PtBe$_{5}$ (F$\bar{4}$3m)
functional: r2SCAN
mean on site force constant (Pt): 225 N/m
mean on site force constant (Be): 158 N/m

Ba$_{3}$ZnO$_{4}$ (R$\bar{3}$c), n-type conduction
functional: r2SCAN + SOC
highest power factor over relaxation time (300 K): 8.7 ×10¹⁰ W/(m K² s)
highest power factor over relaxation time (600 K): 21 ×10¹⁰ W/(m K² s)
highest power factor over relaxation time (900 K): 33 ×10¹⁰ W/(m K² s)